Calculated properties

- zinc-blende CdTe [#216], Ag(Cd)-V(Te) complex, charge +1, atom: Te with 1 Ag at 2.71 Å and 3 Cd at 2.80 to 2.82 Å, 2.7 Å from the defect: HSE06 ΔSCF on r2SCAN geometries (remark: such values missed their lab check, which had only other elements) Te 3d core-level shift relative to the perfect crystal 0.02 eV
- HF attack on a Si(OSiH3)2(OH)-OH cluster representing SiO2 with Si–O bond rupture in aqueous medium, 3 additional explicit H₂O, etchant at 1 mol L⁻¹, associative reaction path: DLPNO-CCSD(T)/CBS//B3LYP-D4 plus ωB97M-V/SMD solvation (remark: this method missed its lab check) G_rel of the 2nd TS (3 H transfers, T = 25 °C, zero at isolated reactants) 62.6 kJ/mol, ΔG(separated reactants → adduct IM3) at 25 °C 26.2 kJ/mol
- amorphous In-Ga-Zn-O (In:Ga:Zn = 2:1:3), O atom (of a hydroxyl; neighbours Zn at 1.93 Å (which has 5 O), In at 2.10 Å (6 O); H at 0.973 Å; 0.97 Å from the defect) at interstitial H (charge +1; as a hydroxyl; nearest metals Zn at 2.6 Å, Ga at 2.8 Å, In at 2.8 Å, In at 2.8 Å and Ga at 2.9 Å): HSE06 on r2SCAN geometries (remark: such values missed their lab check; a learned potential made the glass; includes a lasting rearrangement of the glass; the sign means little, as η is near 1) oxygen-17 quadrupolar coupling C_Q 6.58 MHz, electric-field-gradient (EFG) asymmetry η 0.88
- zinc-blende AlAs, migration of the In interstitial, path: the lowest for long-range travel, charge +3: HSE06 hybrid DFT (remark: a rival form or path lies close; not checked against measurements) lowest principal value of the elastic dipole difference, saddle point minus orientation-averaged ground state (positive = expansive) -4.6 eV, intermediate principal value of the saddle-point elastic dipole tensor relative to the orientation-averaged ground state (positive = expansive) -1.8 eV, largest principal value of the saddle-point elastic dipole tensor relative to the orientationally averaged ground-state dipole tensor (positive for lattice expansion) 3.6 eV